Simulation summary

PBEsol gives N4NbSc3 in No. 221 (lattice parameters set to HfSc3N4 values) (remark: without LO-TO splitting) a highest zone-center phonon of 513 cm-1.
PBE+D3 predicts that AlGa2LuO6 in No. 146 (R3 atomic arrangement with 23% mixed pairs) (remark: doubtful: it includes the strain energy of another functional's geometry) has an energy relative to the R3 order with 46% unlike pairs of -1.889 meV/atom.
LDA predicts that Hg3SeTe2 in No. 156 (remark: doubtful) has an elastic constant C33 of 83.70 GPa and an elastic constant C44 of 11.07 GPa.
PBEsol predicts that silicon carbide (SiC) in No. 8 has a formation energy of 0.2 eV/atom. As measured, SiC (phase not stated) has a formation enthalpy of -62.76 kJ/mol (298 K).
PBE+D3(BJ) predicts that BiSbTe3 in No. 8 has a volume of 32 Å³/atom.
MACE-MPA-0 (machine-learned potential) predicts that Al2CS in No. 156 (-1.6% equibiaxial strain in (11-20)) has a volume of 15 Å³/atom.
mBJ gives HfO8SiTi2 in No. 12 a hole mass (harmonic mean over directions) of 2.690 m_e.
CHGNet 0.3.0 (machine-learned potential) gives Cd5HgSe3Te3 in No. 8 (+1% [100] uniaxial strain) a volume of 33 Å³/atom.
CHGNet 0.3.0+D3(BJ) (machine-learned potential) gives tetragonal perovskite potassium niobate (+1.6% [100] uniaxial strain) an energy relative to the unstrained cell of 2.448 meV/atom and a uniaxial stress, positive in tension of 3.692 GPa.
MACE-MPA-0 (machine-learned potential) predicts that NiSi4V in No. 166 has a formation energy of -0.2 eV/atom.
PET-OMat-S (machine-learned potential) gives AgAl3 in No. 123 (lattice parameters set to CuAl3 values) (remark: without LO-TO splitting) a highest zone-center phonon of 365 cm-1.
PET-OMat-S (machine-learned potential) gives ordered InP0.5Sb0.5 in No. 156 a volume of 31 Å³/atom.
MACE-MPA-0 (machine-learned potential) gives L10 PdZn (-1% [100] uniaxial strain) a lowest optical phonon at the zone centre (negative if imaginary) of 145.9 cm⁻¹.
LDA predicts that MnNiP in P-62m (+3% biaxial strain in the (0001) plane) has a strain normal to the (0001) plane of -3.430 %.
PBE predicts that CdDy4Fe in No. 216 has a lattice constant a of 13.42 Å.
rSCAN gives CGeSn2 in No. 156 a density of states within about 0.2 eV of the Fermi level of 0.172 states/eV per atom.